{"compound": "ferroelectric o-phase (Pca21) ZrO2 (001) layer between two grounded N-terminated ZrN (111) contacts", "system": "8 cation planes thick, rock-salt ZrN strained to fit the film, single domain, polarization counted from cubic fluorite, at the interface that the polarization points toward", "method": "r2SCAN+rVV10", "remark": "not checked against measurements; the electrode is strained by up to 6.2%; an electrode reconstructed; an interface reacted; the film reconstructed here", "areal density of Zr(film)–N(electrode) contacts [per nm²]": 10.0, "minimum distance between Zr in the film and N in the electrode [Å]": 2.00, "mean interfacial bond length between film Zr and electrode N [Å]": 2.21, "areal density of O(film)–Zr(electrode) contacts [per nm²]": 11.3, "minimum distance between O in the film and Zr in the electrode [Å]": 2.07, "mean interfacial bond length between film O and electrode Zr [Å]": 2.24}